Simulation summary

| Formula | System | Method | Remark | Hf 4f7/2 core ionization energy (relative to the vacuum level of the surface with no adsorbate, calibrated using one experimental peak) [eV] |
|---|---|---|---|---|
| hydroxylated (-111) face of monoclinic-phase HfO2 bearing 2.3 terminal and 2.3 bridging OH groups per square nanometer | surface Hf atom (bonded to 6 O and H, and to C of the adsorbate; 1.6 Å below the adsorbate-free surface's top heavy atom) beside intact adsorbed HfCp2Me2, coverage 0.76 per nm² | r2SCAN ΔSCF on r2SCAN+rVV10 geometries | its lab check passed, but had no case like this; its calibration, in a metal, may not carry over; less sure for a transition metal in a compound | 21.50 |
| clean (101) face of TiO2 in the anatase structure | Hf atom (bonded to 4 Cl, and to 3 O of the surface) of intact adsorbed HfCl4, coverage 0.86 per nm² | r2SCAN ΔSCF on r2SCAN+rVV10 geometries | its lab check passed, but had no case like this; its calibration, in a metal, may not carry over; less sure for a transition metal in a compound | 22.44 |
| AlN(0001) with OH (θ = 3/4) and H2O (θ = 1/4) coadsorbed on separate top-layer Al atoms | Hf atom (bonded to 4 N, and to O of the surface) of intact adsorbed Hf(NMe2)4, coverage 1.00 per nm² | r2SCAN ΔSCF on r2SCAN+rVV10 geometries | its lab check passed, but had no case like this; the slab has an unscreened polarization field; the surface is metastable, as it has a lower form; the slab's own field lowers the top's lines by roughly 0.55 eV against the substrate's; its calibration, in a metal, may not carry over; at best metastable, as a reacted form is lower; less sure for a transition metal in a compound | 20.26 |